HSE06 on r2SCAN geometries gives an O atom (bonded to 3 In and 1 Zn; to 3 In without the defect; 3.97 Å from the defect) at interstitial H (charge +1; as a hydroxyl; nearest metals Ga at 2.4 Å, Zn at 2.4 Å, Zn at 2.5 Å, Zn at 2.8 Å and Ga at 2.9 Å) in amorphous InGaZnO$_{4}$ (remark: such values missed their lab check; a learned potential made the glass) a ¹⁷O NMR quadrupolar coupling parameter C_Q of 3.46 MHz.